Relaxed structures from a DFT study of these cases:
- an N vacancy with added F near the interface of Si3N4 on the polar faces of Al0.25Ga0.75N
- an N vacancy near the interface of Si3N4 on the polar faces of Al0.25Ga0.75N

They can include metastable forms and reference structures, such as a clean host or a free molecule. Learned potentials proposed many of the starting structures, and made any amorphous part.

A periodic cell (Al20FGa55H21N145Si50, charge +2), relaxed in HSE06:
292
Lattice="11.4786 0 0 -0.4415 11.4701 0 -0.3003 -0.2072 23.7841" pbc="T T T"
H 7.311 10.319 0.021
N 10.195 1.2 0.476
N 0.037 6.634 0.535
N 9.172 4.41 0.678
N 6.991 1.984 0.797
N 3.833 2.717 0.832
N 0.748 3.524 0.84
N 6.088 5.03 0.763
N 2.123 8.903 0.85
N 10.563 9.685 0.833
N 4.305 11.079 0.767
N 8.307 7.376 0.922
N 5.245 8.045 0.918
N 1.636 0.419 0.96
N 3.099 5.809 0.965
N 7.473 10.423 1.01
Ga 8.74 2.501 1.247
Ga 10.139 7.863 1.339
Al 9.253 10.971 1.327
Ga 6.54 0.277 1.42
Ga 3.363 0.895 1.437
Al 0.405 1.68 1.36
Ga 5.688 3.193 1.398
Ga 10.95 4.875 1.397
Ga 7.833 5.578 1.442
Ga 1.788 7.055 1.376
Al 0.839 10.193 1.427
Ga 2.579 4.098 1.458
Al 4.763 6.273 1.454
Ga 6.988 8.634 1.548
Ga 3.901 9.332 1.496
N 9.231 10.943 3.244
N 0.359 1.762 3.275
N 8.794 2.522 3.255
N 10.966 4.854 3.312
N 10.104 7.847 3.301
N 0.862 10.082 3.337
N 6.53 0.211 3.371
N 3.497 0.961 3.384
N 5.665 3.327 3.357
N 2.577 4.059 3.406
N 7.829 5.554 3.368
N 4.829 6.334 3.377
N 1.734 7.118 3.376
N 3.9 9.328 3.422
N 6.952 8.618 3.458
Ga 1.689 0.454 3.909
Ga 10.1 1.25 3.939
Ga 7.001 2.019 3.922
Ga 9.205 4.293 3.947
Al 3.044 5.834 3.913
Ga 10.549 9.653 3.932
Ga 3.907 2.761 3.983
Ga 0.806 3.527 3.96
Al 6.091 5.061 3.971
Ga -0.031 6.614 3.992
Ga 8.333 7.347 3.978
Al 5.218 8.084 4.011
Al 2.142 8.86 3.993
Ga 7.455 10.441 3.965
Ga 4.349 11.149 4.029
N 3.004 5.85 5.848
N 1.699 0.471 5.89
N 10.102 1.238 5.898
N 6.995 1.968 5.902
N 3.902 2.759 5.93
N 0.78 3.552 5.921
N 9.258 4.308 5.904
N 6.114 5.05 5.862
N 8.341 7.368 5.926
N 5.196 8.137 5.895
N 2.169 8.861 5.9
N 10.539 9.658 5.894
N 7.427 10.465 5.923
N -0.028 6.568 5.954
N 4.375 11.139 5.986
Al 6.553 0.225 6.522
Ga 3.459 0.973 6.549
Ga 0.391 1.746 6.546
Ga 8.766 2.509 6.507
Ga 5.675 3.265 6.523
Ga 2.575 4.058 6.508
Al 10.988 4.806 6.514
Ga 7.879 5.561 6.488
Ga 4.78 6.327 6.501
Al 1.731 7.103 6.478
Ga 10.118 7.881 6.531
Ga 6.977 8.656 6.49
Al 3.9 9.376 6.512
Ga 0.841 10.158 6.529
Ga 9.212 10.93 6.529
N 6.546 0.231 8.436
N 11.002 4.798 8.421
N 7.836 5.557 8.438
N 1.738 7.107 8.381
N 6.946 8.64 8.447
N 3.927 9.343 8.411
N 3.432 1.012 8.52
N 0.424 1.71 8.529
N 8.766 2.519 8.46
N 5.642 3.292 8.492
N 2.618 4.015 8.479
N 4.836 6.324 8.472
N 10.111 7.918 8.507
N 0.857 10.206 8.518
N 9.214 10.933 8.494
Ga 9.213 4.321 9.025
Al 6.111 5.039 9.038
Ga -0.015 6.596 8.992
Ga 8.293 7.364 8.978
Al 5.222 8.1 9.009
Ga 4.319 11.15 9.045
Ga 10.095 1.254 9.097
Ga 6.992 2.012 9.085
Al 3.908 2.766 9.083
Ga 0.853 3.521 9.116
Ga 3.036 5.819 9.066
Ga 2.163 8.873 9.089
Ga 10.572 9.731 9.14
Ga 7.429 10.424 9.069
Al 1.731 0.47 9.152
N 6.138 5.015 10.945
N 8.331 7.391 10.919
N 5.209 8.097 10.906
N 3.915 2.774 10.992
N 9.225 4.337 10.966
N 2.973 5.848 11.024
N 0 6.656 10.958
N 7.434 10.421 11.044
N 4.275 11.066 10.995
N 1.7 0.463 11.088
N 10.078 1.307 11.051
N 7.057 1.997 11.072
N 0.83 3.504 11.129
N 2.183 8.825 11.075
N 10.56 9.76 11.23
Ga 10.102 7.916 11.33
Ga 4.789 6.285 11.538
Ga 6.965 8.618 11.538
Ga 6.472 0.185 11.586
Al 0.363 1.714 11.633
Al 8.806 2.599 11.579
Ga 5.68 3.238 11.615
Ga 11 4.871 11.553
Ga 7.872 5.616 11.552
Al 1.703 7.092 11.638
Al 3.934 9.291 11.573
Ga 3.493 0.981 11.686
Ga 2.617 4.058 11.743
Ga 9.123 11.051 11.739
Ga 0.958 10.14 11.849
H 0.246 1.48 13.214
H 3.764 1.148 13.286
N 6.083 0.015 13.42
N 8.992 2.993 13.39
N 4.989 6.125 13.448
F 9.661 8.033 13.402
N 6.907 8.296 13.437
N 10.826 5.287 13.459
N 8.131 5.812 13.477
N 1.497 7.171 13.549
N 2.942 4.283 13.634
N 4.056 8.744 13.553
N 5.559 3.157 13.722
N 9.012 0.031 13.801
N 1.542 9.843 13.817
Si 9.228 4.619 13.924
H 4.311 9.682 13.909
H 6.528 3.396 13.956
Si 8.221 7.405 14.028
Si 5.428 7.639 14.043
H 0.201 4.081 14.138
Si 4.546 4.663 14.19
H 0.5 2.487 14.341
Si 0.198 6.469 14.3
Si 2.429 8.425 14.33
Si 5.567 1.351 14.429
H 9.307 11.014 14.354
Si 8.827 1.751 14.547
Si 6.944 11.222 14.486
N 0.526 3.385 14.864
N 7.244 1.421 15.118
Si 2.221 3.873 15.097
Si 0.875 10.62 15.116
N 1.475 0.828 15.396
N 9.228 4.357 15.593
N 10.656 10.622 15.55
N 3.347 2.714 15.698
N 5.689 7.665 15.749
N 8.48 7.877 15.677
N 4.639 0.465 15.765
N 10.09 1.831 15.771
N 6.588 10.198 15.78
N 4.651 4.83 15.923
N -0.355 6.767 15.885
N 2.808 8.049 16.003
Si 10.566 3.435 16.053
Si -0.145 0.769 16.178
Si 3.001 1.157 16.159
H 9.081 5.13 16.23
N 1.892 5.242 16.183
Si 7.029 8.616 16.291
Si 9.808 7.578 16.749
N 1.297 10.037 16.745
Si 4.501 3.346 16.841
Si 4.375 7.933 16.756
Si 5.264 10.878 16.782
H 6.393 2.083 16.928
Si 3.404 5.408 17.027
Si 0.481 5.698 17.069
Si -0.351 10.178 17.173
N 4.243 9.578 17.377
N 11.089 4.157 17.474
Si 2.513 9.167 17.462
N 5.654 2.366 17.575
H 6.826 6.035 17.667
N 2.566 1.358 17.792
N 10.312 8.888 17.788
N -0.158 0.29 17.879
N 9.414 6.404 17.916
N 4.024 6.7 17.938
N 6.831 0.131 18.029
N 3.428 4.016 18.023
N 7.088 8.769 17.996
H 2.043 0.614 18.225
N 0.609 6.72 18.45
Si 7.932 5.978 18.639
H 8.682 2.131 18.673
Si 7.353 10.366 18.732
Si 2.655 2.731 18.803
Si 10.053 3.86 18.94
Si 5.875 1.286 19.014
N 9.646 2.187 18.982
N 8.358 4.418 19.195
Si 10.564 6.499 19.237
N 2.094 8.839 19.18
Si 10.355 0.663 19.307
N 8.967 10.654 19.351
Si 10.096 9.284 19.496
Si 6.497 8.119 19.566
Si 4.268 6.269 19.67
N 4.965 -0.071 19.8
N 1.295 3.024 19.838
Si 1.604 7.26 19.808
N 3.831 2.288 19.946
N 10.932 4.964 19.927
N 5.415 4.896 20.001
N 2.562 5.854 20.132
N 7.496 6.85 20.079
N 4.887 7.917 20.101
N 6.4 2.482 20.218
N 9.884 7.758 20.159
N 6.627 9.748 20.162
Si 7.1 4.055 20.297
N 2.129 0.318 20.354
N -0.035 9.881 20.432
Si 1.712 10.062 20.429
Si 1.127 4.651 20.487
Si 3.764 0.73 20.65
Si 4.894 3.363 20.613
Si 4.774 9.738 20.65
Si 1.119 1.59 20.922
N 10.984 0.917 21.012
H -0.395 10.686 20.96
Si 8.682 7.358 21.321
H 0.143 8.216 21.346
N 0.686 7.355 21.394
N 3.132 9.885 21.512
Si 7.252 10.084 21.766
N 8.368 0.267 22.017
N 7.34 4.326 22.029
N 0.764 4.825 22.188
N 9.541 6.021 22.206
N 8.188 8.73 22.159
N 5.522 10.144 22.245
H 7.562 0.814 22.336
N 4.062 0.941 22.322
N 4.501 3.642 22.26
Si 9.802 1.245 22.395
N 1.663 2.294 22.399
N 10.102 3.026 22.379
H 5.452 6.133 22.38
Si -0.175 6.235 22.505
Si 8.951 4.397 22.692
Si 5.755 4.749 22.796
Si 4.048 10.829 22.805
Si 3.418 2.41 22.899
Si 0.36 3.343 22.904
H 1.891 8.686 23.614
H 10.22 9.463 23.595
H 7.951 7.332 23.697
H 4.976 7.89 23.683

A periodic cell (Al20FGa55H21N145Si50, charge +1, net moment 1 μB), relaxed in HSE06:
292
Lattice="11.4786 0 0 -0.4415 11.4701 0 -0.3003 -0.2072 23.7841" pbc="T T T"
H 7.302 10.313 0.021
N 10.197 1.198 0.473
N 0.038 6.63 0.535
N 9.173 4.407 0.678
N 6.992 1.978 0.801
N 3.832 2.713 0.832
N 0.75 3.521 0.837
N 6.09 5.025 0.764
N 2.124 8.898 0.848
N 10.564 9.679 0.83
N 4.306 11.073 0.771
N 8.307 7.371 0.921
N 5.246 8.04 0.917
N 1.637 0.414 0.961
N 3.1 5.804 0.967
N 7.473 10.418 1.009
Ga 8.744 2.497 1.241
Ga 10.141 7.857 1.335
Al 9.253 10.968 1.32
Ga 6.54 0.272 1.42
Ga 3.365 0.891 1.434
Al 0.406 1.677 1.355
Ga 5.688 3.189 1.395
Ga 10.951 4.871 1.394
Ga 7.834 5.572 1.441
Ga 1.788 7.049 1.373
Al 0.84 10.187 1.424
Ga 2.579 4.092 1.457
Al 4.765 6.267 1.453
Ga 6.989 8.629 1.546
Ga 3.902 9.327 1.495
N 9.231 10.936 3.239
N 0.359 1.755 3.272
N 8.795 2.515 3.253
N 10.966 4.846 3.309
N 10.105 7.84 3.298
N 0.863 10.074 3.334
N 6.53 0.203 3.37
N 3.498 0.953 3.382
N 5.665 3.32 3.356
N 2.577 4.051 3.405
N 7.829 5.546 3.368
N 4.83 6.327 3.376
N 1.734 7.111 3.373
N 3.9 9.319 3.422
N 6.952 8.611 3.456
Ga 1.69 0.447 3.908
Ga 10.1 1.242 3.937
Ga 7.001 2.012 3.921
Ga 9.206 4.285 3.947
Al 3.044 5.827 3.912
Ga 10.549 9.646 3.93
Ga 3.908 2.753 3.983
Ga 0.805 3.519 3.96
Al 6.092 5.053 3.971
Ga -0.03 6.606 3.991
Ga 8.334 7.34 3.977
Al 5.218 8.077 4.011
Al 2.142 8.852 3.994
Ga 7.456 10.434 3.965
Ga 4.348 11.142 4.03
N 3.005 5.84 5.846
N 1.7 0.46 5.887
N 10.101 1.226 5.894
N 6.993 1.957 5.9
N 3.902 2.748 5.928
N 0.779 3.541 5.919
N 9.257 4.299 5.903
N 6.114 5.04 5.859
N -0.027 6.557 5.948
N 8.341 7.36 5.921
N 5.196 8.127 5.894
N 2.169 8.849 5.899
N 10.539 9.649 5.889
N 7.427 10.455 5.922
N 4.374 11.128 5.985
Al 6.552 0.213 6.525
Ga 0.39 1.734 6.547
Ga 8.766 2.496 6.505
Ga 5.675 3.256 6.527
Ga 2.576 4.047 6.509
Al 10.989 4.798 6.516
Ga 7.878 5.554 6.49
Ga 4.78 6.316 6.505
Al 1.73 7.091 6.483
Ga 10.12 7.872 6.529
Ga 6.977 8.646 6.494
Al 3.899 9.364 6.515
Ga 0.84 10.147 6.534
Ga 9.213 10.918 6.535
Ga 3.459 0.963 6.555
N 6.543 0.216 8.435
N 11.003 4.787 8.421
N 7.836 5.553 8.435
N 1.737 7.09 8.382
N 6.945 8.629 8.447
N 3.925 9.329 8.409
N 3.431 0.999 8.523
N 0.422 1.694 8.524
N 8.764 2.502 8.454
N 5.641 3.283 8.492
N 2.621 4.002 8.473
N 4.836 6.31 8.47
N 10.116 7.908 8.492
N 0.858 10.191 8.515
N 9.214 10.918 8.495
Ga 9.209 4.306 9.014
Al 6.114 5.03 9.046
Ga -0.021 6.592 9.005
Ga 8.306 7.362 8.987
Al 5.22 8.085 9.014
Ga 10.093 1.239 9.104
Ga 6.987 1.998 9.087
Al 3.907 2.754 9.093
Ga 0.859 3.504 9.112
Ga 3.036 5.803 9.076
Ga 2.162 8.856 9.098
Ga 7.428 10.411 9.078
Ga 4.317 11.133 9.055
Al 1.728 0.453 9.159
Ga 10.573 9.712 9.156
N 9.214 4.319 10.947
N 8.344 7.399 10.915
N 5.2 8.076 10.905
N 3.914 2.761 10.997
N 6.152 5.004 10.953
N 2.979 5.824 11.024
N -0.002 6.636 10.969
N 7.429 10.409 11.049
N 4.269 11.044 11
N 1.694 0.445 11.09
N 10.071 1.297 11.054
N 7.047 1.981 11.064
N 0.835 3.484 11.111
N 2.18 8.801 11.074
N 10.569 9.754 11.209
Ga 10.114 7.91 11.428
Ga 10.993 4.838 11.506
Ga 7.89 5.627 11.541
Ga 6.952 8.605 11.548
Ga 6.465 0.171 11.594
Al 0.361 1.702 11.64
Al 8.789 2.586 11.577
Ga 5.678 3.226 11.626
Ga 4.791 6.263 11.555
Al 3.926 9.266 11.588
Ga 3.485 0.965 11.696
Al 1.714 7.063 11.667
Ga 2.614 4.043 11.775
Ga 9.121 11.035 11.752
Ga 0.956 10.116 11.86
H 0.234 1.513 13.219
H 3.722 1.122 13.287
F 9.34 8.495 13.313
N 6.08 0.023 13.425
N 8.92 2.998 13.385
N 10.879 5.147 13.443
N 8.267 5.907 13.437
N 6.821 8.282 13.436
N 4.994 6.08 13.46
N 1.547 7.077 13.56
N 4.025 8.707 13.56
N 5.556 3.136 13.725
N 2.931 4.25 13.658
N 9.001 0.038 13.8
N 1.514 9.787 13.818
H 0.029 4.437 13.866
Si 9.213 4.606 13.929
H 4.278 9.636 13.935
H 6.526 3.375 13.955
Si 8.205 7.498 14.013
Si -0.017 6.717 14.141
Si 5.387 7.604 14.061
Si 4.527 4.628 14.217
H 0.456 2.611 14.332
Si 2.403 8.36 14.333
Si 5.572 1.351 14.448
H 9.301 11.026 14.356
Si 6.939 11.221 14.494
Si 8.815 1.759 14.563
N 0.552 3.363 15.024
N 7.237 1.413 15.142
Si 2.172 3.882 15.133
Si 0.875 10.594 15.113
N 1.512 0.795 15.374
N 10.652 10.648 15.528
N 9.221 4.353 15.589
N 3.368 2.727 15.707
N 8.464 7.89 15.678
N 4.642 0.463 15.769
N 10.078 1.844 15.76
N 5.67 7.659 15.763
N 6.577 10.193 15.784
N 4.687 4.826 15.945
N -0.371 6.769 15.859
Si 10.609 3.454 16.034
N 2.801 8.052 16.02
Si -0.118 0.807 16.131
Si 3.008 1.17 16.149
H 9.076 5.131 16.217
N 1.936 5.243 16.25
Si 7.013 8.61 16.296
Si 9.809 7.579 16.731
N 1.266 10.018 16.748
Si 4.523 3.337 16.848
Si 4.362 7.933 16.774
Si 5.255 10.873 16.786
H 6.404 2.055 16.93
Si 0.491 5.725 17.032
Si 3.431 5.39 17.058
Si -0.383 10.203 17.152
N 4.231 9.582 17.389
N 11.058 4.202 17.476
Si 2.495 9.168 17.456
N 5.676 2.354 17.582
H 6.804 6.047 17.683
N 2.569 1.357 17.788
N 10.286 8.908 17.774
N -0.164 0.318 17.852
N 9.393 6.429 17.917
N 6.832 0.123 18.033
N 4.043 6.696 17.957
N 7.074 8.769 18.002
N 3.481 4.002 18.058
H 2.01 0.624 18.197
N 0.596 6.743 18.44
H 8.714 2.143 18.57
Si 7.923 5.992 18.64
Si 7.357 10.364 18.732
Si 2.664 2.728 18.802
Si 10.051 3.883 18.919
Si 5.89 1.282 19.017
N 9.638 2.206 18.984
N 8.349 4.432 19.195
Si 10.557 6.509 19.22
N 2.098 8.843 19.185
Si 10.354 0.682 19.281
N 8.969 10.668 19.346
Si 10.096 9.292 19.482
Si 6.492 8.123 19.571
Si 4.264 6.275 19.68
N 4.972 -0.067 19.812
N 1.295 3.03 19.831
Si 1.593 7.265 19.795
N 10.924 4.979 19.931
N 3.817 2.288 19.972
N 5.414 4.904 20.026
N 2.553 5.86 20.128
N 7.492 6.858 20.089
N 4.886 7.924 20.119
N 6.395 2.487 20.225
N 9.884 7.768 20.157
N 6.632 9.751 20.167
Si 7.098 4.059 20.296
N 2.13 0.318 20.359
N -0.037 9.888 20.425
Si 1.709 10.063 20.425
Si 1.119 4.657 20.474
Si 4.89 3.364 20.615
Si 3.764 0.728 20.657
Si 4.775 9.74 20.653
Si 1.121 1.597 20.911
H -0.398 10.699 20.943
N 10.982 0.93 20.998
Si 8.684 7.368 21.317
H 0.137 8.221 21.347
N 0.685 7.363 21.399
N 3.133 9.889 21.517
Si 7.255 10.087 21.767
N 8.369 0.27 22.018
N 7.342 4.326 22.032
N 0.765 4.827 22.184
N 9.539 6.027 22.211
N 8.192 8.736 22.169
H 7.563 0.821 22.33
N 4.061 0.938 22.332
N 4.502 3.64 22.268
N 5.524 10.145 22.252
Si 9.805 1.25 22.38
N 1.661 2.294 22.397
N 10.103 3.03 22.381
H 5.454 6.136 22.393
Si -0.175 6.237 22.496
Si 8.953 4.402 22.689
Si 5.757 4.748 22.794
Si 4.047 10.826 22.806
Si 3.416 2.41 22.897
Si 0.362 3.346 22.898
H 1.892 8.681 23.612
H 10.219 9.455 23.592
H 7.954 7.326 23.696
H 4.977 7.884 23.682

A periodic cell (Al20FGa55H21N145Si50, charge +1, net moment 1 μB), relaxed in HSE06:
292
Lattice="11.4786 0 0 -0.4415 11.4701 0 -0.3003 -0.2072 23.7841" pbc="T T T"
H 7.292 10.317 0.016
N 10.197 1.198 0.472
N 0.038 6.628 0.535
N 9.175 4.407 0.676
N 6.992 1.978 0.801
N 3.833 2.711 0.831
N 0.751 3.519 0.836
N 6.09 5.025 0.764
N 2.12 8.897 0.848
N 10.561 9.679 0.83
N 4.308 11.07 0.765
N 8.305 7.371 0.919
N 5.242 8.039 0.917
N 1.635 0.413 0.961
N 3.097 5.803 0.967
N 7.47 10.417 1.004
Ga 8.743 2.496 1.241
Ga 10.139 7.856 1.335
Al 9.25 10.967 1.319
Ga 6.538 0.272 1.421
Ga 3.363 0.889 1.431
Al 0.404 1.676 1.357
Ga 5.687 3.189 1.395
Ga 10.952 4.869 1.394
Ga 7.834 5.571 1.441
Ga 1.786 7.048 1.376
Al 0.836 10.187 1.426
Ga 2.578 4.09 1.457
Al 4.762 6.266 1.454
Ga 6.986 8.629 1.544
Ga 3.898 9.326 1.494
N 9.223 10.936 3.238
N 0.353 1.755 3.275
N 8.789 2.515 3.254
N 10.961 4.846 3.31
N 10.097 7.84 3.298
N 0.855 10.074 3.335
N 6.523 0.203 3.37
N 3.49 0.952 3.381
N 5.658 3.32 3.356
N 2.57 4.051 3.407
N 7.823 5.546 3.368
N 4.822 6.327 3.376
N 1.726 7.111 3.375
N 3.891 9.32 3.421
N 6.945 8.612 3.454
Ga 1.682 0.446 3.912
Ga 10.093 1.241 3.94
Ga 6.995 2.012 3.921
Ga 9.2 4.285 3.949
Al 3.035 5.827 3.916
Ga 10.541 9.646 3.932
Ga 3.9 2.752 3.984
Ga 0.798 3.519 3.964
Al 6.084 5.053 3.97
Ga -0.038 6.606 3.993
Ga 8.326 7.34 3.977
Al 5.209 8.077 4.01
Al 2.132 8.852 3.997
Ga 7.449 10.435 3.966
Ga 4.34 11.142 4.031
N 1.686 0.459 5.893
N 10.09 1.226 5.897
N 6.983 1.958 5.899
N 3.888 2.748 5.929
N 0.765 3.544 5.924
N 9.248 4.3 5.905
N 6.1 5.04 5.858
N 2.988 5.842 5.85
N 8.327 7.359 5.921
N 5.182 8.128 5.893
N 2.153 8.85 5.904
N 10.526 9.649 5.89
N 7.416 10.457 5.922
N -0.041 6.559 5.95
N 4.361 11.129 5.985
Al 6.539 0.215 6.525
Ga 8.755 2.498 6.507
Ga 5.661 3.255 6.526
Ga 2.562 4.048 6.513
Al 10.978 4.803 6.526
Ga 7.865 5.552 6.488
Ga 4.765 6.317 6.503
Al 1.712 7.092 6.492
Ga 10.106 7.872 6.533
Ga 6.963 8.648 6.492
Al 3.884 9.366 6.516
Ga 0.822 10.146 6.544
Ga 9.203 10.917 6.54
Ga 3.445 0.962 6.557
Ga 0.378 1.736 6.553
N 6.527 0.221 8.434
N 10.988 4.8 8.434
N 7.815 5.546 8.431
N 1.71 7.094 8.394
N 6.925 8.632 8.442
N 3.905 9.332 8.41
N 3.41 0.997 8.525
N 0.407 1.7 8.532
N 8.751 2.505 8.456
N 5.622 3.28 8.489
N 2.603 4.002 8.478
N 4.815 6.311 8.466
N 10.09 7.91 8.493
N 0.829 10.189 8.531
N 9.201 10.917 8.502
Ga 9.194 4.31 9.019
Al 6.091 5.028 9.039
Ga -0.049 6.61 9.039
Ga 8.283 7.358 8.976
Al 5.2 8.087 9.009
Ga 10.079 1.24 9.107
Ga 6.974 2.002 9.087
Al 3.888 2.752 9.093
Ga 0.839 3.513 9.124
Ga 3.015 5.806 9.076
Ga 2.143 8.858 9.106
Ga 7.412 10.414 9.074
Ga 4.3 11.136 9.055
Al 1.707 0.453 9.166
Ga 10.544 9.7 9.182
N 6.114 4.997 10.943
N 8.283 7.376 10.899
N 5.175 8.079 10.897
N 3.892 2.757 10.997
N 9.2 4.325 10.953
N 2.955 5.828 11.023
N -0.048 6.678 11.006
N 7.413 10.416 11.042
N 4.255 11.05 11.001
N 1.67 0.444 11.097
N 10.057 1.3 11.056
N 7.038 1.988 11.066
N 0.811 3.5 11.13
N 2.164 8.806 11.083
N 10.526 9.743 11.26
Ga 10.973 4.869 11.518
Ga 7.846 5.605 11.541
Ga 10.01 7.914 11.526
Ga 6.927 8.612 11.531
Ga 6.452 0.177 11.589
Al 0.342 1.708 11.648
Al 8.784 2.591 11.58
Ga 5.656 3.222 11.621
Ga 4.767 6.269 11.551
Al 3.913 9.273 11.588
Ga 3.464 0.963 11.703
Al 1.697 7.07 11.676
Ga 2.602 4.047 11.777
Ga 9.101 11.043 11.761
Ga 0.936 10.113 11.874
H 0.223 1.512 13.227
H 3.704 1.117 13.288
N 6.09 0.035 13.424
N 8.964 2.995 13.388
N 6.839 8.314 13.418
N 10.852 5.25 13.468
N 8.148 5.829 13.453
N 4.994 6.096 13.455
N 1.621 7.057 13.581
N 4.057 8.725 13.558
N 5.567 3.14 13.722
N 2.949 4.247 13.655
F 10.701 7.965 13.688
N 9.018 0.031 13.799
N 1.553 9.792 13.821
H 6.538 3.385 13.939
H -0.01 4.514 13.88
Si 9.188 4.611 13.943
Si 8.236 7.479 13.913
H 4.315 9.656 13.924
Si 5.413 7.614 14.053
Si 4.542 4.638 14.212
Si 0.111 6.699 14.234
H 0.45 2.643 14.299
Si 2.45 8.368 14.332
H 9.318 11.017 14.354
Si 5.595 1.361 14.453
Si 6.954 11.223 14.484
Si 8.843 1.756 14.563
N 0.553 3.397 14.99
N 7.262 1.417 15.136
Si 2.186 3.879 15.126
Si 0.906 10.598 15.112
N 1.533 0.802 15.373
N 10.681 10.647 15.524
N 9.232 4.352 15.6
N 8.521 7.913 15.606
N 3.382 2.73 15.707
N 4.665 0.468 15.772
N 10.104 1.843 15.761
N 5.707 7.659 15.753
N 6.601 10.196 15.774
N 4.705 4.828 15.94
N -0.323 6.751 15.894
Si 10.626 3.456 16.029
N 2.837 8.051 16.02
Si -0.095 0.805 16.131
Si 3.029 1.172 16.15
H 9.082 5.123 16.236
N 1.953 5.237 16.251
Si 7.06 8.611 16.26
Si 9.829 7.58 16.712
N 1.298 10.02 16.747
Si 4.54 3.34 16.846
Si 4.401 7.933 16.771
Si 5.281 10.873 16.781
H 6.425 2.062 16.928
Si 3.453 5.394 17.052
Si 0.517 5.704 17.059
Si -0.354 10.2 17.149
N 4.262 9.581 17.389
N 11.079 4.188 17.48
Si 2.525 9.164 17.454
N 5.695 2.359 17.579
H 6.82 6.04 17.67
N 2.587 1.36 17.788
N 10.312 8.903 17.763
N -0.142 0.314 17.851
N 9.406 6.429 17.9
N 6.856 0.125 18.027
N 4.07 6.696 17.953
N 7.111 8.766 17.978
N 3.498 4.006 18.056
H 2.035 0.625 18.201
N 0.616 6.732 18.454
H 8.73 2.134 18.561
Si 7.938 5.988 18.628
Si 7.381 10.361 18.718
Si 2.681 2.732 18.801
Si 10.064 3.874 18.921
Si 5.911 1.282 19.012
N 9.651 2.197 18.983
N 8.364 4.43 19.189
Si 10.567 6.505 19.214
N 2.118 8.839 19.182
Si 10.373 0.677 19.279
N 8.99 10.662 19.337
Si 10.115 9.286 19.472
Si 6.512 8.123 19.552
Si 4.283 6.275 19.677
N 4.989 -0.065 19.805
N 1.31 3.031 19.829
Si 1.61 7.264 19.804
N 10.933 4.975 19.929
N 3.83 2.29 19.971
N 5.43 4.903 20.025
N 2.573 5.861 20.133
N 7.507 6.856 20.075
N 9.898 7.764 20.149
N 4.907 7.925 20.108
N 6.41 2.486 20.222
N 6.649 9.749 20.151
Si 7.11 4.062 20.292
N 2.145 0.318 20.354
N -0.019 9.884 20.416
Si 1.727 10.062 20.419
Si 1.131 4.657 20.475
Si 4.905 3.363 20.614
Si 4.793 9.739 20.643
Si 3.78 0.729 20.651
Si 1.134 1.596 20.909
H -0.382 10.692 20.937
N 10.997 0.927 20.997
Si 8.696 7.365 21.309
H 0.15 8.221 21.35
N 0.698 7.363 21.405
N 3.15 9.888 21.508
Si 7.269 10.084 21.757
N 8.382 0.267 22.008
N 7.351 4.328 22.029
N 0.773 4.826 22.183
N 9.548 6.026 22.206
N 8.204 8.732 22.16
N 5.54 10.146 22.241
H 7.573 0.817 22.313
N 4.073 0.937 22.328
N 4.513 3.639 22.266
Si 9.815 1.248 22.377
N 1.671 2.294 22.395
N 10.11 3.028 22.378
H 5.461 6.136 22.391
Si -0.167 6.236 22.497
Si 8.96 4.401 22.687
Si 5.764 4.748 22.793
Si 4.06 10.824 22.799
Si 3.425 2.408 22.895
Si 0.369 3.344 22.897
H 1.886 8.678 23.613
H 10.215 9.454 23.592
H 7.953 7.325 23.693
H 4.972 7.881 23.682
